Calculated properties

According to HSE06 on r2SCAN geometries, an O atom (bonded to 2 In and 2 Ga; 3.43 Å from the defect) at interstitial H (charge -1; as a hydroxyl; nearest metals Ga at 2.2 Å, Zn at 2.3 Å, Ga at 2.7 Å, Ga at 2.7 Å and In at 3.0 Å) in InGaZnO₄ in the amorphous phase (remark: such values missed their lab check; a learned potential made the glass; metals trap two of the electrons, and in HSE06 such forms are almost never as stable as charge +1; the sign means little, as η is near 1) has an oxygen-17 quadrupolar coupling C_Q of -2.87 MHz.